RbScO2 (space group P63/mmc), (11-20) surface, 8.2 Å film | GGA-PBE | mean nearest-neighbor separation: 2.233 angstrom | film thickness (nucleus to nucleus): 8.385 angstrom | smallest interatomic separation: 1.988 angstrom